Task: estimate the BEEF-vdW on rescaled rev-vdW-DF2 geometries result for Ti in place of one Rh atom in the top plane of the Rh(111) surface (remark: the same calculation in rev-vdW-DF2 missed its lab check on pure metals).
Answer: energy to replace one rhodium atom with titanium using the elemental solids as reservoirs -2.13 eV and energy of segregation from the corresponding site 4.3 Å deep to this site (negative if favorable) 0.22 eV

Q: What does RPBE on rescaled rev-vdW-DF2 geometries give for one Ru-for-Si substitution 4.5 Å deep in IrSi(011) with Si termination (axes b < a < c) (remark: the same calculation in rev-vdW-DF2 missed its lab check on pure metals; a whole plane shifted sideways, so it may depend on the slab's size)?
A: The energy to replace one silicon atom with ruthenium using the elemental solids as reservoirs is 3.02 eV.

Task: estimate the RPBE on rescaled rev-vdW-DF2 geometries result for Zn in place of one Si atom in the top plane of the Co/Si-terminated CoSi(100) surface (remark: the same calculation in rev-vdW-DF2 missed its lab check on pure metals; the clean slab may be magnetic).
Answer: energy to replace one silicon atom with zinc using the elemental solids as reservoirs 0.90 eV

Task: estimate the r2SCAN+rVV10 on rescaled rev-vdW-DF2 geometries result for O_Mo in Mo₃Si(110) (Si-terminated, site depth 1.5 Å) (O relaxes off the site) (remark: the same calculation in rev-vdW-DF2 missed its lab check on pure metals; metastable, as the impurity lies lower away from the site).
Answer: energy to replace one molybdenum atom with oxygen, using gaseous H₂O minus H₂ as the source and solid molybdenum as the sink 1.97 eV and energy of segregation from the corresponding site 4.1 Å deep to this site (negative if favorable) -0.97 eV

Q: What does RPBE on rescaled rev-vdW-DF2 geometries give for Ag_Co in CoSi₂(111) (Si-terminated, site depth 3.8 Å) (remark: the same calculation in rev-vdW-DF2 missed its lab check on pure metals; the thin clean slab is slightly more stable with its upper planes slid)?
A: The Ag-on-Co substitutional formation energy E_form with chemical potentials from the elemental solids (Co ferromagnetic) is 2.85 eV.

Task: estimate the r2SCAN+rVV10 on rescaled rev-vdW-DF2 geometries result for P_Ta in TaSi₂(101̄2) (Si-terminated, site depth 1.2 Å) (P relaxes off the site) (remark: the same calculation in rev-vdW-DF2 missed its lab check on pure metals; metastable, as the impurity lies lower away from the site).
Answer: substitution energy E_sub with PH₃ gas minus 3/2 H₂ as the P reservoir and solid Ta as the Ta reservoir 2.46 eV

Task: estimate the rev-vdW-DF2 result for H substituting for one Al atom at a depth of 2.2 Å in Al/Ir-terminated IrAl(110) (H sits at the side of the vacancy, whose formation is included) (remark: this method missed its lab check on pure metals).
Answer: substitution energy (H taken from gaseous ½ H2, Al returned to solid Al) 2.88 eV and energy of segregation from the corresponding site 4.4 Å deep to this site (negative if favorable) 0.08 eV

Q: What does rev-vdW-DF2 give for Ru substituting for one Si atom at a depth of 0.5 Å in Si-terminated tetragonal MoSi₂(112) (remark: this method missed its lab check on pure metals; metastable, as a structure with a displaced host atom lies lower)?
A: The energy to replace one silicon atom with ruthenium using the elemental solids as reservoirs is 0.95 eV and the energy of segregation from the corresponding site 4.4 Å deep to this site (negative if favorable) is -1.58 eV.

Q: What does r2SCAN+rVV10 on rescaled rev-vdW-DF2 geometries give for C in place of one Si atom 3.1 Å below the Si-terminated C54-TiSi2(111) surface (axes a < b < c, C relaxes off the site) (remark: the same calculation in rev-vdW-DF2 missed its lab check on pure metals; the clean surface is partly reconstructed)?
A: The substitution energy E_subst with CH₄ gas minus 2 H₂ as the C source and solid Si as the Si sink is 3.75 eV and the energy of segregation from the corresponding site 4.4 Å deep to this site (negative if favorable) is -0.27 eV.

Q: What does rev-vdW-DF2 give for Sn_Ru in RuAl(100) (Al-terminated, site depth 4.3 Å) (remark: this method missed its lab check on pure metals)?
A: The substitution energy E_sub (Sn from solid α-Sn, Ru to solid Ru) is 1.22 eV.

Q: What does BEEF-vdW on rescaled rev-vdW-DF2 geometries give for ruthenium replacing one aluminum atom in the outermost layer of the (110) surface of CoAl terminated by aluminum and cobalt (remark: the same calculation in rev-vdW-DF2 missed its lab check on pure metals; magnetic, but relaxed without spin)?
A: The energy to replace one aluminum atom with ruthenium using the elemental solids as reservoirs is 2.05 eV.

Task: estimate the BEEF-vdW on rescaled rev-vdW-DF2 geometries result for B in place of one Ir atom in the top plane of the Ir(100) surface (B relaxes off the site) (remark: the same calculation in rev-vdW-DF2 missed its lab check on pure metals; the real surface reconstructs, unlike this one).
Answer: substitution energy E_sub with BH₃ gas minus 3/2 H₂ as the B reservoir and solid Ir as the Ir reservoir -1.13 eV and energy of segregation from the corresponding site 3.8 Å deep to this site (negative if favorable) -1.85 eV

Q: What does BEEF-vdW on rescaled rev-vdW-DF2 geometries give for the NiAl(110) slab with one Cu atom substituted at the Ni site 0.2 Å below its Al/Ni-terminated surface (remark: the same calculation in rev-vdW-DF2 missed its lab check on pure metals)?
A: The Cu-on-Ni substitutional formation energy E_form with chemical potentials from the elemental solids (Ni ferromagnetic) is 0.47 eV and the energy of segregation from the corresponding site 4.2 Å deep to this site (negative if favorable) is -0.40 eV.

Q: What does r2SCAN+rVV10 on rescaled rev-vdW-DF2 geometries give for the Mo(110) slab with a single Cl-for-Mo substitution at 4.4 Å depth (remark: the same calculation in rev-vdW-DF2 missed its lab check on pure metals)?
A: The E_sub (Cl from HCl(g) − ½H₂(g), Mo to Mo(s)) is 3.99 eV.

Task: estimate the r2SCAN+rVV10 on rescaled rev-vdW-DF2 geometries result for ferromagnetic Ni(111) with one Ni atom at a depth of 4.0 Å replaced by As (remark: the same calculation in rev-vdW-DF2 missed its lab check on pure metals).
Answer: incorporation energy of As in place of Ni (As supplied by gaseous AsH₃ minus 3/2 H₂, removed atom added to the ferromagnetic Ni crystal) -1.08 eV

Task: estimate the rev-vdW-DF2 result for the Al₃Sc(111) slab with one F atom substituted at the Sc site 4.9 Å below its Al/Sc-terminated surface (F relaxes off the site) (remark: this method missed its lab check on pure metals).
Answer: E_sub (F from HF(g) − ½H₂(g), Sc to Sc(s)) 2.27 eV

Task: estimate the rev-vdW-DF2 result for Ru in place of one Cu atom in the top plane of the Cu(100) surface (remark: this method missed its lab check on pure metals).
Answer: energy to replace one copper atom with ruthenium using the elemental solids as reservoirs 1.80 eV and energy of segregation from the corresponding site 5.4 Å deep to this site (negative if favorable) 0.83 eV

Q: What does r2SCAN+rVV10 on rescaled rev-vdW-DF2 geometries give for Cu_Nb in NbSi₂(101̄2) (Si-terminated, site depth 3.3 Å) (remark: the same calculation in rev-vdW-DF2 missed its lab check on pure metals)?
A: The energy to replace one niobium atom with copper using the elemental solids as reservoirs is 3.01 eV and the energy of segregation from the corresponding site 4.1 Å deep to this site (negative if favorable) is -0.63 eV.

Task: estimate the DFT-r2SCAN result for W-site Rh in amorphous W₆₄B₂₀N₁₆ (mean over sites) (remark: not checked against measurements; a learned potential made the glass).
Answer: substitution energy relative to bulk Rh and bulk W -0.25 eV

Q: What does DFT-r2SCAN give for Ag on Ta's site in amorphous TaC (mean over sites) (remark: not checked against measurements; a learned potential made the glass)?
A: The substitution energy relative to bulk Ag and bulk Ta is 3.37 eV.

Task: estimate the BEEF-vdW on rescaled rev-vdW-DF2 geometries result for Ni in place of one Si atom in the top plane of the Si-terminated NiSi2(111) surface (Ni relaxes off the site) (remark: the same calculation in rev-vdW-DF2 missed its lab check on pure metals).
Answer: Ni-for-Si replacement energy (reference states: ferromagnetic solid for Ni, elemental solid for Si) 0.39 eV and energy of segregation from the corresponding site 4.6 Å deep to this site (negative if favorable) 0.84 eV

Q: What does rev-vdW-DF2 give for the W(100) slab with a single Sb-for-W substitution at 3.1 Å depth (remark: this method missed its lab check on pure metals)?
A: The substitution energy E_sub with SbH₃ gas minus 3/2 H₂ as the Sb reservoir and solid W as the W reservoir is 0.57 eV and the energy of segregation from the corresponding site 4.6 Å deep to this site (negative if favorable) is -0.50 eV.

Q: What does r2SCAN+rVV10 on rescaled rev-vdW-DF2 geometries give for substitutional Mo at the Ru site 0.2 Å below the Ru/Si-terminated (110) surface of CsCl-type RuSi (remark: the same calculation in rev-vdW-DF2 missed its lab check on pure metals)?
A: The energy to replace one ruthenium atom with molybdenum using the elemental solids as reservoirs is 1.09 eV and the energy of segregation from the corresponding site 4.2 Å deep to this site (negative if favorable) is -0.19 eV.

Q: What does BEEF-vdW on rescaled rev-vdW-DF2 geometries give for the Ru(0001) slab with a single Ni-for-Ru substitution at 2.1 Å depth (remark: the same calculation in rev-vdW-DF2 missed its lab check on pure metals)?
A: The Ni-for-Ru replacement energy (reference states: ferromagnetic solid for Ni, elemental solid for Ru) is 0.45 eV and the energy of segregation from the corresponding site 4.2 Å deep to this site (negative if favorable) is 0.13 eV.

Task: estimate the BEEF-vdW on rescaled rev-vdW-DF2 geometries result for Br in place of one Si atom 0.3 Å below the Ni/Si-terminated NiSi(111) surface (axes b < a < c, Br relaxes off the site) (remark: the same calculation in rev-vdW-DF2 missed its lab check on pure metals).
Answer: E_sub (Br from HBr(g) − ½H₂(g), Si to Si(s)) -0.32 eV and energy of segregation from the corresponding site 4.9 Å deep to this site (negative if favorable) -3.59 eV

Task: estimate the BEEF-vdW on rescaled rev-vdW-DF2 geometries result for a single Cu-for-Rh substitution 3.3 Å deep in Si-terminated RhSi(011) (MnP prototype) (axes b < a < c) (remark: the same calculation in rev-vdW-DF2 missed its lab check on pure metals).
Answer: energy to replace one rhodium atom with copper using the elemental solids as reservoirs 1.53 eV

Q: What does rev-vdW-DF2 give for Ni in place of one Al atom 1.1 Å below the Al-terminated Al3Ti(110) surface (remark: this method missed its lab check on pure metals)?
A: The Ni-for-Al replacement energy (reference states: ferromagnetic solid for Ni, elemental solid for Al) is 0.62 eV and the energy of segregation from the corresponding site 4.0 Å deep to this site (negative if favorable) is -0.31 eV.

Task: estimate the RPBE on rescaled rev-vdW-DF2 geometries result for a single Ru-for-Si substitution 3.5 Å beneath the terminating Ni layer of δ-Ni₂Si(100) (axes b < a < c) (remark: the same calculation in rev-vdW-DF2 missed its lab check on pure metals; the clean slab may be magnetic; metastable, as a structure with a displaced host atom lies lower).
Answer: energy to replace one silicon atom with ruthenium using the elemental solids as reservoirs 3.05 eV

Q: What does r2SCAN+rVV10 on rescaled rev-vdW-DF2 geometries give for Sb in place of one Ta atom 4.0 Å below the Al-terminated Al3Ta(110) surface (Sb relaxes off the site) (remark: the same calculation in rev-vdW-DF2 missed its lab check on pure metals)?
A: The substitution energy E_sub with SbH₃ gas minus 3/2 H₂ as the Sb reservoir and solid Ta as the Ta reservoir is 2.08 eV.